Within GFN1-xTB (tight binding), a 2D sheet of ZrPt₂Se₂S₄ (remark: doubtful) is found to have an electron band mass of 0.81 m₀.
Within DFT-r2SCAN, SnGeSSe (#160) (remark: doubtful) is found to have an electron band mass of 0.27 m₀.
A sheet of PtS2 (P-3m1) (1 layer) was studied in DFT (LDA), where its electron band mass equals 0.36 m₀.
Within DFT-PBEsol, Ga₂Al₂As₃Sb (#25) is found to have an electron band mass of 0.13 m₀.
Within TPSS, SnSb₂Te₄ (#166) is found to have an electron band mass of 0.12 m₀.
TiSiC₂ (#186) was studied in DFT-PBEsol, where its electron band mass equals 0.70 m₀.
ScInAl2O6 (Imm2) was studied in DFT-PBE, where its electron band mass equals 0.45 m₀.
SrTeO3 (P21/m) was studied in DFT-PBEsol (remark: doubtful), where its electron band mass equals 1.25 m₀.
Within RPBE, ScInTa₂O₈ (#3) is found to have an electron band mass of 1.37 m₀.
Within optB88-vdW, Cd₁₀Hg₂SeSTe₁₀ (#1) (remark: doubtful: the gap is so narrow that the bands may be inverted) is found to have an electron band mass of 0.03 m₀.
A 2D sheet of δ-GaSe (#186) (2-layer-thick film) was studied in DFT (LDA), where its electron band mass equals 0.13 m₀.
Within LDA (VWN), a sheet of 3R-MoS2 (R3m) (3 layers) is found to have an electron band mass of 0.72 m₀.
Within PBE+D3(BJ)+SOC, ordered SnS₁.₂₅Se₀.₇₅ (#6) (remark: doubtful) is found to have an electron band mass of 0.34 m₀.
Within PBE+D3(BJ), a sheet of ZnPS3 (C2/m) (1 layer) is found to have an electron band mass of 0.26 m₀.
Within DFT-PBEsol, Sc₂TaNbO₈ (#3) is found to have an electron band mass of 1.94 m₀.
Within PBE+D3(BJ), a 2D sheet of ScCl₃ (#148) (4-layer-thick film) is found to have an electron band mass of 2.25 m₀.
Cd₆Se₃Te₂S (#8) was studied in DFT-PBEsol, where its electron band mass equals 0.05 m₀.
Within mBJ, In₄HfGeSi₂O₁₄ (#8) is found to have an electron band mass of 0.45 m₀.
HfTiGeSiO₈ (#6) was studied in DFT-r2SCAN, where its electron band mass equals 1.15 m₀.
Cs₂HgCl₄ (#4) was studied in DFT-PBEsol, where its electron band mass equals 0.62 m₀.
Within DFT-PBEsol, AlRhTa₂O₈ (#44) (remark: doubtful) is found to have an electron band mass of 0.64 m₀.
Within r2SCAN+D3(BJ), a 2D sheet of YCl₃ (#12) (thickness 1 layer) is found to have an electron band mass of 1.69 m₀.
In4AlN5 (C2/m) was studied in PBE+D3(BJ), where its electron band mass equals 0.11 m₀.
YGaO₃ (#167) was studied in DFT-PBE, where its electron band mass equals 0.49 m₀.